When tricarbonyl(cycloheptatriene)molybdenum adsorbed on amorphous HfO₂ surface bearing 6.7 OH groups per nm² (1.19 nm² periodic slab model) is calculated with transition-state theory on HSE06-D3(BJ)//r2SCAN+rVV10 (remark: not checked against measurements; one patch of a glass that a learned potential made), the Arrhenius activation energy of molecular desorption (250 °C) is 1.29 eV, the log10 of the rate constant of molecular desorption in s⁻¹ (150 °C) is 3.0, the log10 of the rate constant of molecular desorption in s⁻¹ (250 °C) is 6.0, the log10 of the rate constant of molecular desorption in s⁻¹ (350 °C) is 8.0 and the log10 of the rate constant of molecular desorption in s⁻¹ (450 °C) is 9.4. When tetrakis(dimethylamido)hafnium adsorbed on a full inhibitor layer of imidazole (bound by imidazole → C3H3N2* + ½ H2; 6.1 per nm²), less one molecule per cell, on bare W(110) slab (1.48 nm² periodic slab model) is calculated with transition-state theory on optB88-vdW//r2SCAN+rVV10 (remark: not checked against measurements; the inhibitors move aside, over an unknown barrier; with estimated vibrations), the Arrhenius activation energy of molecular desorption (250 °C) is 1.17 eV, the log10 of the rate constant of molecular desorption in s⁻¹ (150 °C) is 5.2, the log10 of the rate constant of molecular desorption in s⁻¹ (250 °C) is 7.9 and the log10 of the rate constant of molecular desorption in s⁻¹ (350 °C) is 9.6. We ran transition-state theory on optB88-vdW//r2SCAN+rVV10 on bis(cyclopentadienyl)nickel adsorbed on methylated amorphous SiO2 (a model of SiOCH), with 2.8 Si-CH3 and 1.4 OH per nm² (1.45 nm² cell) (remark: not checked against measurements; one patch of a glass that a learned potential made; the slab may have a lower form) and found that its Arrhenius activation energy of molecular desorption (250 °C) is 0.67 eV, its log10 of the rate constant of molecular desorption in s⁻¹ (150 °C) is 8.4, its log10 of the rate constant of molecular desorption in s⁻¹ (250 °C) is 9.9, its log10 of the rate constant of molecular desorption in s⁻¹ (350 °C) is 11.0 and its log10 of the rate constant of molecular desorption in s⁻¹ (450 °C) is 11.7. We ran transition-state theory on r2SCAN+rVV10 on MoCl5 adsorbed on a full inhibitor layer of 1,3-diisopropylimidazol-2-ylidene (bound by IiPr → C9H15N2* + ½ H2; 1.7 per nm²), less one molecule per cell, on clean TiN(100) (1.78 nm² periodic slab model) (remark: not checked against measurements; its electronic state is in doubt; with estimated vibrations) and found that its Arrhenius activation energy of molecular desorption (400 °C) is 6.63 eV, its log10 of the prefactor of molecular desorption in s⁻¹ (400 °C) is 19.3, its log10 of the rate constant of molecular desorption in s⁻¹ (250 °C) is -44.6, its log10 of the rate constant of molecular desorption in s⁻¹ (400 °C) is -30.4 and its log10 of the rate constant of molecular desorption in s⁻¹ (550 °C) is -21.3.